Calculated properties

At the r²SCAN level, the Sc_Si–B_C center in 4H-SiC (global-minimum configuration found for each charge state) (remark: not checked against measurements) shows a relaxation volume ΔV_rel of the 0 charge state of 11.8 Å³, a rate of change of formation energy with (001) in-plane biaxial tensile strain at charge 0 of -299 meV/%, a minimum ∂E_form/∂ε over orientations, uniaxial tension along [100] with lateral relaxation, charge state 0 of -178 meV/% and a strain derivative of the defect formation energy for uniaxial stress along [100] (tensile strain positive), charge state 0, maximum over defect orientations of -90 meV/%.